{"formula": "ZnNiPd2Sc4 (11-20) surface", "sg": "R-3m, rhombohedral", "case": "slab thickness = 4.6 Å", "xc": "HSE03", "density of states within about 0.2 eV of the Fermi level [states/eV per atom]": 0.816}
{"formula": "PtCo (001) surface", "sg": "I41/amd, tetragonal", "case": "slab thickness = 9.4 Å", "xc": "DFT (PBEsol)", "density of states within about 0.2 eV of the Fermi level [states/eV per atom]": 1.316, "spin polarisation near the Fermi level [%]": -73.05, "largest spin moment on one atom [μB]": 2.042}
{"formula": "Sr2IrAuIn4", "sg": "Amm2", "case": "(010) surface, 4.5 Å film", "xc": "DFT-LDA", "remark": "doubtful", "density of states within about 0.2 eV of the Fermi level [states/eV per atom]": 0.566}
{"formula": "Cu2NiFe (110) surface", "sg": "P4mm, tetragonal", "case": "slab thickness = 7.1 Å", "xc": "r2SCAN meta-GGA", "density of states within about 0.2 eV of the Fermi level [states/eV per atom]": 0.651, "spin polarisation near the Fermi level [%]": -57.01, "largest spin moment on one atom [μB]": 3.177}
{"formula": "BaGeAs", "sg": "P-6m2, hexagonal", "xc": "optB88-vdW", "density of states within about 0.2 eV of the Fermi level [states/eV per atom]": 0.423, "mean Fermi velocity [10⁵ m/s]": 6.767}
{"formula": "ZnMg2Si", "case": "(010)-oriented film, thickness: approx. 8 Å, indexing: ordered cell, substitution: Ca for outermost Mg", "xc": "AM05", "density of states within about 0.2 eV of the Fermi level [states/eV per atom]": 0.456}
{"formula": "GaNi2Zr", "case": "(110)-oriented film, ~8 Å thick, outermost Ga replaced by Al", "xc": "HSE03", "density of states within about 0.2 eV of the Fermi level [states/eV per atom]": 0.419}
{"formula": "Ti2Cu3Al", "sg": "Cmmm", "xc": "r2SCAN meta-GGA", "density of states within about 0.2 eV of the Fermi level [states/eV per atom]": 0.546, "spin polarisation near the Fermi level [%]": 18.11, "largest spin moment on one atom [μB]": 0.663}
{"formula": "Ir2Rh", "sg": "P-3m1", "xc": "HSE06 hybrid DFT", "density of states within about 0.2 eV of the Fermi level [states/eV per atom]": 0.751, "mean Fermi velocity [10⁵ m/s]": 7.837}
{"formula": "Pd5Mo (010) surface", "sg": "Cmmm, orthorhombic", "case": "slab thickness = 17.4 Å", "xc": "DFT-LDA", "density of states within about 0.2 eV of the Fermi level [states/eV per atom]": 0.941}
{"formula": "AlZnPdBa (11-20) surface", "sg": "R3m, rhombohedral", "case": "slab thickness = 6.5 Å", "xc": "TASK", "density of states within about 0.2 eV of the Fermi level [states/eV per atom]": 0.347}
{"formula": "germanium ditelluride", "sg": "C2/c, monoclinic", "xc": "r2SCAN+D3(BJ)-ATM+SOC", "density of states within about 0.2 eV of the Fermi level [states/eV per atom]": 0.045}